We ran LDA on the (11-20) surface of ordered Sn0.2Ge0.8S0.4Te0.6 in No. 160 (film thickness 4.1 Å) and found that its electron affinity χ is 4.03 eV.
When a (100) film of Ba3Pd7In2 (film thickness ~14 Å, plane indexed on the ordered lattice, Al replacing the outermost In atoms) is calculated with r²SCAN (remark: doubtful: a label or description may not fit the structure that was computed), the WF is 3.33 eV.
We ran r2SCAN+rVV10 on a Ni_Y^{×} center in YNi2Ga in No. 194 (32-atom host supercell, chemical potentials taken from the elemental phases) and found that its ΔEf is 3.47 eV.
We ran r²SCAN on a Cs_Fr center in Fr2MoAgBr6 in No. 225 (substituted fraction x = 1/8) and found that its total spin magnetic moment of the cell is 12 μB and its highest spin magnetic moment among all atomic sites is 2.532 μB.
When a Fe_Pt center in L12 Pt3Ag (substituted fraction x = 1/24) is calculated with r²SCAN, the unit-cell edge length a is 3.967 Å, the average nearest-neighbor distance at the 12-coordinate dopant site is 2.770 Å and the atomic volume change ΔΩ/Ω0 is -0.337 %.
We ran HSE06 on SnGa2O4 in No. 40 and found that its calculated largest eigenvalue gap in the neighborhood of the Fermi level is 4.156 eV and its calculated highest occupied to lowest unoccupied eigenvalue gap is 4.156 eV.
We ran HSE06 on the (001) surface of YSc2Te4 in No. 12 (film thickness 6.4 Å) and found that its WF is 4.81 eV.
When Ba2TiRuO6 in No. 225 is calculated with r²SCAN, the calculated band gap is 0.00 eV.
We ran LDA on Ag3ZnIn8 in No. 221 and found that its density of states within about 0.4 eV of the Fermi energy is 0.404 states/eV per atom.
We ran HSE06 on the (11-20) surface of MgCo4Ga3 in No. 166 (film thickness 8.1 Å) and found that its density of states within about 0.2 eV of the Fermi energy is 0.421 states/eV per atom.
We ran WC on the (100) surface of La2FeAlO6 in No. 87 (film thickness 8.1 Å) (remark: not the ground state) and found that its electron affinity χ is 4.44 eV.
When an As_Se center (site 2 of 3) in NiV2Se6 in No. 12 (substituted fraction x = 1/18) is calculated with rVV10, the density of states within about 0.4 eV of the Fermi energy is 0.458 states/eV per atom.
When the (110) surface of Ra2PbTeO6 in No. 225 (film thickness 9.2 Å) is calculated with HSE06, the average nearest-neighbour interatomic distance is 2.142 Å, the z_max − z_min of the slab's atomic positions is 8.460 Å and the shortest interatomic distance d_min is 1.878 Å.
When the (010) surface of CuBSSe in No. 9 (film thickness 3.6 Å) is calculated with PBEsol+D3(BJ), the valence band maximum below the vacuum level is 5.63 eV.
When W substituting for Mo in TaNbMo2 in P4/mmm (12.5% W) is calculated with r²SCAN, the unit-cell edge length a is 3.221 Å, the c-axis lattice parameter is 6.433 Å, the average nearest-neighbor distance at the 8-coordinate dopant site is 2.792 Å and the atomic volume change ΔΩ/Ω0 is 0.245 %.
We ran PBEsol on a neutral S vacancy in K2Ag2ZrS4 in C2 (36-atom cell) and found that its average displacement of first-nearest-neighbor atoms away from the defect site is -0.386 Å and its max. displacement of host atoms is 0.812 Å.